Computed values

1. HfZrAg (I4mm), (100) surface, 4.8 Å film: DFT-HSE06 density of states within about 0.2 eV of the Fermi energy 0.735 states/eV per atom
2. (111)-oriented AuCu3-type UPb₃ surface (#221), 10.9 Å thick layer: optPBE-vdW (remark: not the ground state; doubtful: the cell isn't fully relaxed) density of states within about 0.2 eV of the Fermi energy 2.549 states/eV per atom, spin polarization near the Fermi level 76.55 %, max. atomic spin moment ms 2.602 μ_B
3. (101̄0)-oriented hexagonal ZrCoZn surface (#189), 11.7 Å thick layer: DFT-r2SCAN density of states within about 0.2 eV of the Fermi energy 0.773 states/eV per atom
4. RhSn4 (Ccce), (010) surface, 11.5 Å film: DFT-HSE06 density of states within about 0.2 eV of the Fermi energy 0.343 states/eV per atom